First-principles data

We ran r2SCAN on HSE06 geometries on a pair made of Hf replacing Si and Ge replacing Si in quartz (SiO2) (P3_221, trigonal) (charge -1, spin 1/2, about C1 symmetry, nucleus: Si with 4 O at 1.59 to 1.63 Å, 3.08 Å from the atom with the most spin) (remark: a lower, rearranged state exists; the isotropic part lacks core polarization) and found that its ²⁹Si Fermi contact term is -10.4 MHz and its anisotropic part b of the silicon-29 hyperfine interaction (where A∥ = a + 2b) is -0.79 MHz.